Within r2SCAN+rVV10, a freestanding ZrO2 membrane with (110) faces and 8 cation layers, derived from the polar oIII polymorph (Pca2_1) (polar axis c, with 1 H2O taken up on each face per 37 Å² cell) (remark: not checked against measurements) is found to have a vertical distance from cation layer 1 to cation layer 2, counted from the surface and averaged over the upper and lower faces of 1.478 Å, a vertical distance from cation layer 2 to cation layer 3, counted from the surface and averaged over the upper and lower faces of 2.120 Å, a vertical distance from cation layer 3 to cation layer 4, counted from the surface and averaged over the upper and lower faces of 1.571 Å and a vertical distance from cation layer 4 to cation layer 5, counted from the surface and averaged over the upper and lower faces of 2.073 Å.
An O atom (bonded to 2 Ga and 1 Zn; 3.12 Å from the defect) at an O vacancy (charge 0; the missing O was bonded to 1 In, 1 Ga and 1 Zn; nearest metals Ga at 1.4 Å, In at 1.8 Å, Zn at 2.4 Å, Zn at 3.2 Å and Zn at 3.3 Å) in a-InGaZnO (In:Ga:Zn = 1:1:2) was studied in HSE06 on r2SCAN geometries (remark: such values missed their lab check; a learned potential made the glass), where its ¹⁷O quadrupolar coupling constant C_Q equals 4.76 MHz.
The band of the O-H stretch of OH bonded to Hf (one mode per cell) at the reacting site before the step O-H* + WF6 → O-WF5* + HF on hydroxylated monoclinic HfO2(-111), with 2.3 terminal OH and 2.3 bridging OH per nm² (1.3 nm² cell) was studied in DFT-PBEsol (remark: not checked against measurements; rough, from few k-points), where its total in-plane IR intensity per cell (both components added) equals 9.9 km/mol.
dissociative electron attachment to gas-phase CF2BrCF2Br yielding F⁻ and CF2BrCFBr (parent molecule: 1,2-dibromotetrafluoroethane) was studied in ωB97M-V//ωB97X-D3(BJ) (remark: not checked against measurements), where its reaction threshold energy from thermochemistry at 0 K equals 1.58 eV.
the process MoF5(g) + e⁻ → MoF4(g) + F⁺(g) + 2e⁻ was studied in B2GP-PLYP-D3(BJ)//ωB97X-D3(BJ) (remark: not checked against measurements), where its reaction threshold energy from thermochemistry at 0 K equals 21.38 eV.
Within scalar-relativistic r2SCAN, a pair of neutral F and Ar atoms in vacuum (lowest electronic state found, classical scattering by the repulsive part of the potential, by centre-of-mass energy) (remark: not checked against measurements) is found to have a diffusion cross-section Q⁽¹⁾ at E = 100 eV of 2.16 Å², a diffusion cross-section Q⁽¹⁾ at E = 300 eV of 1.26 Å², a diffusion cross-section Q⁽¹⁾ at E = 1000 eV of 0.576 Å² and a diffusion cross-section Q⁽¹⁾ at E = 3000 eV of 0.228 Å².
An In atom (with a share of the trapped electrons; neighbours O at 2.10, 2.14, 2.33 and 2.48 Å; nearest metal Zn at 2.66 Å; 2.98 Å from the defect) at interstitial H (charge -1; as a hydroxyl; nearest metals Zn at 2.5 Å, In at 2.6 Å, Zn at 2.6 Å, In at 3.0 Å and Zn at 3.0 Å) in InGaZnO4 in a low-density amorphous state at 4.75 g/cm³ was studied in DFT-r2SCAN (remark: a learned potential made the glass; it may ionize in a larger cell; metals trap two of the electrons, and in HSE06 such forms are almost never as stable as charge +1), where its change in s-orbital occupation in the atomic sphere relative to the same atom in the defect-free structure equals 0.21.
Within DFT-r2SCAN, GaN (space group P63mc) doped with 1.2×10²¹ cm⁻³ O (2.78% of the N sublattice) (periodic array of neutral dopants, at the undoped r2SCAN lattice, no spin-orbit coupling) (remark: the same calculation in HSE06 missed its lab check) is found to have a Drude effective mass in the c direction of the dopant-free host with the same number of electrons in rigid bands of 0.429 m0 and a basal-plane (⊥ c) electron conductivity mass of the pristine host under equivalent rigid-band n-type doping of 0.482 m0.
Within rev-vdW-DF2//r2SCAN+rVV10, the reaction In(acac)* + F* + Hacac(g) → In(acac)2* + HF(g) at a top In atom (originally bonded to 3 O and 3 F) on F-covered bixbyite In2O3(111) with 3.4 F atoms per nm² (1.78 nm² cell) (remark: not checked against measurements; a state may be metastable) is found to have a reaction energy of the ligand uptake step of 0.42 eV.
polar Pca2₁ ZrO2 containing La on 6.25% of cation sites together with compensating O-site vacancies on 1.56% of O sites ((001) film at -2% biaxial strain, one quasi-random Zr30La2O63 cell, single domain, axis 1 the long one and 3 along the polarization as counted from fluorite) was studied in r2SCAN+rVV10 (remark: not checked against measurements; functionals disagree widely), where its piezoelectric modulus d33,f of a laterally clamped film along the surface normal equals -2.61 pm/V.
Within optB88-vdW//r2SCAN+rVV10, bis(ethylcyclopentadienyl)ruthenium adsorbed on a full inhibitor layer of benzaldehyde (bound by benzaldehyde → C7H5O* + ½ H2; 2.5 per nm²), less one molecule per cell, on Ru (0001), bare (1.57 nm² cell) (remark: not checked against measurements) is found to have a molecular adsorption energy (negative if bound) of -1.34 eV.
Within B2GP-PLYP-D3(BJ)//ωB97X-D3(BJ), the reaction Au(C2H4)(g) + e⁻ → Au⁻(g) + C2H4(g) (remark: not checked against measurements) is found to have a reaction threshold energy from thermochemistry at 0 K of -1.59 eV.
CH2CC* + O* -> CHCC* + OH* on Ir (211) was studied in harmonic transition-state theory on RPBE//rev-vdW-DF2, where its log10 k_fwd (s⁻¹ per site, unit coverages) at 200 °C equals -7.4, its log10 k_fwd (s⁻¹ per site, unit coverages) at 300 °C equals -3.7, its log10 k_fwd (s⁻¹ per site, unit coverages) at 400 °C equals -1.2 and its log10 of the reverse rate coefficient in s⁻¹ per surface site at 300 °C, for unit coverages of the reacting species equals 1.1.
loss of a C atom from CCNH2* to the Co(0001) surface, leaving CNH2* + C* was studied in optB88-vdW//rev-vdW-DF2 (remark: not checked against measurements), where its ΔrE for separately adsorbed species equals 0.13 eV.
Within RPBE on rescaled r2SCAN geometries, an unsupported (110) film with a thickness of 1.12 nm, made of Mo (space group #229) (5 atomic layers) (remark: not checked against measurements) is found to have an E − E_bulk per atom at 0 K of 0.471 eV atom⁻¹ and an excess energy per unit nominal surface area at 0 K of 2.65 J/m².
The reaction Mo(C6H6)2 → Mo(C6H6)* + C6H6 on OH-terminated a-WO3 (4.1 OH/nm²) as a model for tungsten native oxide (1.46 nm² cell, gas at 10 Pa) was studied in transition-state theory on rev-vdW-DF2//r2SCAN+rVV10 (remark: this method missed its lab check on sticking probabilities; a lower path may exist; a structure isn't fully relaxed; an electron probably moves on adsorption; an upper limit; from a constrained structure, not a true saddle; may be too low, as electrons probably enter the slab's coarsely sampled conduction band; one patch of a glass that a learned potential made; the adsorbed molecule is an ion; with estimated vibrations), where its log10 of the net turnover frequency in s⁻¹ at 150 °C, neglecting competing reactions equals -0.4, its log10 of the net turnover frequency in s⁻¹ at 250 °C, neglecting competing reactions equals 0.4, its log10 of the net turnover frequency in s⁻¹ at 350 °C, neglecting competing reactions equals 0.3 and its log10 of the net turnover frequency in s⁻¹ at 450 °C, neglecting competing reactions equals 0.3.
zinc blende GaN with Lu on 4.17% of the cation sites (stress-free, one quasi-random Ga46Lu2N48 cell) was studied in r2SCAN+rVV10, where its mean atomic charge of Ga from Bader analysis equals 1.65 e, its mean atomic charge of Lu from Bader analysis equals 1.94 e and its mean atomic charge of N from Bader analysis equals -1.66 e.
An As dopant on a F site in rhombohedral FOY was studied in G0W0@r2SCAN + r2SCAN relaxation energies (remark: an unsure finite-size correction; the host's gap may be too narrow; not converged with the cell's size; not checked against measurements), where its (+2/+4) charge transition level above the VBM equals 3.13 eV.
Within r2SCAN with HSE06 band edges + a hydrogenic model with r2SCAN's band mass, Na in an interstitial position in zinc blende Ge0.5Si0.5 (remark: a lower state may be missing) is found to have a (0/+1) charge transition level above the VBM of 1.07 eV and a donor ionization energy (0/+1) of 0.02 eV.
Within r2SCAN+rVV10, Mg/Ta co-substituted wurtzite AlN with cation-site fractions of 16.7% Mg and 8.33% Ta ((0001) film at +1% biaxial strain, one quasi-random Al36Mg8Ta4N48 cell, lowest unconstrained path found for polarization reversal in 48 formula units) (remark: not checked against measurements) is found to have a barrier height for polarization switching of 77.5 meV per formula unit.
the elementary reaction chain-C6* → CCCC* + C2* on RhAl(110) (Al/Rh termination) (chain-C6: a chain of bare carbon atoms) was studied in harmonic transition-state theory on rev-vdW-DF2 (remark: this method missed its lab check on barriers), where its base-10 logarithm of the forward reaction rate constant in s⁻¹ at 200 °C equals -6.1, its base-10 logarithm of the forward reaction rate constant in s⁻¹ at 300 °C equals -2.9, its base-10 logarithm of the forward reaction rate constant in s⁻¹ at 400 °C equals -0.6 and its log10 of the reverse rate coefficient in s⁻¹ per surface site at 300 °C, for unit coverages of the reacting species equals 0.4.
The reaction Mg* + F* + H2(g) → MgH* + HF(g) at a top Mg atom (originally bonded to 5 F) on (110) MgF2 surface (1.58 nm² cell) was studied in r2SCAN+rVV10 (remark: not checked against measurements; a state may be metastable), where its reaction energy of the ligand uptake step equals 2.60 eV.
Within LAK on r2SCAN geometries, Tl-doped β-Ga2O3 (C2/m, 8.33% of Ga sites substituted, 3.2×10²¹ cm⁻³) (periodic array of neutral dopants, site beside 6 O, at the undoped r2SCAN lattice, site symmetry m, no spin-orbit coupling) (remark: not checked against measurements) is found to have a calculated band gap Eg of the undoped host of 3.246 eV and a calculated energy gap between the highest occupied and lowest unoccupied bands of the doped cell on the k-point mesh of 2.947 eV.
Within PBE0-D3(BJ)//ωB97X-D3(BJ), gas-phase negative ion formation via e⁻ + HfCl3I → HfCl2I⁻ + Cl (remark: not checked against measurements) is found to have a reaction threshold energy from thermochemistry at 0 K of 3.95 eV.